Simulation summary

When Cs2SnBrClI4 [I4mm] (+3% biaxial strain in the (001) plane, other dimensions held) is calculated with r2SCAN meta-GGA, the ⟨dNN⟩ is 3.042 Å, the minimum distance from Br to its nearest neighbors is 2.650 Å and the longest Br bond length in the first coordination shell is 2.650 Å.
When MnNi2Zn [Pmmm] (strained +1.5% in shear between [010] and [100]) is calculated with DFT (PBE), the ⟨dNN⟩ is 2.506 Å, the minimum distance from Mn to its nearest neighbors is 2.503 Å and the longest Mn bond length in the first coordination shell is 3.193 Å.
When Ga5AlN6 [P3m1] (+2.4% biaxial strain in (0001), no Poisson relaxation) is calculated with DFT (PBEsol), the ⟨dNN⟩ is 1.962 Å, the minimum distance from N to its nearest neighbors is 1.912 Å and the longest N bond length in the first coordination shell is 1.978 Å.
When CdSnGe2O4 [I4mm] (with the lattice vectors of MgSnGe2O4) is calculated with rev-vdW-DF2, the ⟨dNN⟩ is 2.095 Å and the mean Cd-site bond distance (CN = 4) is 2.237 Å.
We ran DFT (PBE) on TiHfCN [P4/mmm] (+2% biaxial strain in (001), no Poisson relaxation) and found that its ⟨dNN⟩ is 2.205 Å, its minimum distance from Hf to its nearest neighbors is 2.205 Å and its longest Hf bond length in the first coordination shell is 2.295 Å.
When SrPd5 [P6/mmm] (on the lattice of SrCu5) is calculated with DFT (PBEsol), the ⟨dNN⟩ is 2.563 Å and the mean radius of the first coordination shell around the palladium site is 2.513 Å.
When a 2D form of WSSe (in-plane strain: -1.5%, biaxial) is calculated with DFT (PBEsol), the ⟨dNN⟩ is 2.434 Å, the thickness t measured between outermost atomic centres is 3.280 Å, the minimum distance from S to its nearest neighbors is 2.395 Å and the longest S bond length in the first coordination shell is 2.395 Å.
When InGaAlP3 [P3m1] (strained +3% in shear between [0001] and [11-20]) is calculated with DFT (PBE), the ⟨dNN⟩ is 2.405 Å, the minimum distance from In to its nearest neighbors is 2.500 Å and the longest In bond length in the first coordination shell is 2.578 Å.
We ran DFT (PBE) on La2CuAl [P4/mmm] (-1.5% uniaxial strain along [001], other dimensions held) and found that its ⟨dNN⟩ is 3.197 Å, its minimum distance from La to its nearest neighbors is 3.177 Å and its longest La bond length in the first coordination shell is 3.947 Å.
When Au3Ag2In2Bi3 [C2/m] (strained +4.5% in shear between [100] and [010]) is calculated with DFT (PBEsol), the ⟨dNN⟩ is 2.818 Å, the minimum distance from Au to its nearest neighbors is 2.741 Å and the longest Au bond length in the first coordination shell is 3.191 Å.
We ran PBE+D3(BJ) on ordered HfS0.5Se0.5Te [Cm] (-3% biaxial strain in (100), no Poisson relaxation) and found that its ⟨dNN⟩ is 2.649 Å, its minimum distance from Hf to its nearest neighbors is 2.502 Å and its longest Hf bond length in the first coordination shell is 2.864 Å.
When InAl2P2As [P3m1] (strained +3.38% in shear between [1-100] and [11-20]) is calculated with DFT (PBE), the ⟨dNN⟩ is 2.444 Å, the minimum distance from In to its nearest neighbors is 2.570 Å and the longest In bond length in the first coordination shell is 2.581 Å.
We ran DFT (PBE) on Cu6InSn [P4/mmm] (+1% biaxial strain in (001), no Poisson relaxation) and found that its ⟨dNN⟩ is 2.753 Å, its minimum distance from Sn to its nearest neighbors is 2.751 Å and its longest Sn bond length in the first coordination shell is 2.763 Å.
We ran DFT-LDA on ZnSnO3 [C2/m] (ε = +3% along [001], all other strain components zero) and found that its ⟨dNN⟩ is 1.955 Å, its minimum distance from Zn to its nearest neighbors is 1.903 Å and its longest Zn bond length in the first coordination shell is 2.018 Å.
When InGa2As3 [I-4m2] (+1.6% biaxial strain in (001), no Poisson relaxation) is calculated with DFT (PBEsol), the ⟨dNN⟩ is 2.519 Å, the minimum distance from As to its nearest neighbors is 2.495 Å and the longest As bond length in the first coordination shell is 2.631 Å.
When FeSb3 [Im-3] (-2.4% uniaxial strain along [111], other dimensions held) is calculated with DFT (PBE), the ⟨dNN⟩ is 2.528 Å, the minimum distance from Sb to its nearest neighbors is 2.526 Å and the longest Sb bond length in the first coordination shell is 2.541 Å.